First-principles data

We ran rev-vdW-DF2 on Ru diffusion along the coincidence interface of Cu(111) with two sheets of graphene (matched at 12:13 surface cells, rotated by 16.1°, graphene strained by -1.5% and -1.5%) (remark: the same calculation in r2SCAN missed its lab check; an idealized interface) and found that its energy of the substitutional Ru above the most stable state of Ru there is 0.00 eV, its energy of the pair of substitutional Ru and a vacancy on Cu sites above the most stable state of Ru there is 0.77 eV and its energy of the Ru interstitial or interstitialcy above the most stable state of Ru there is 0.86 eV.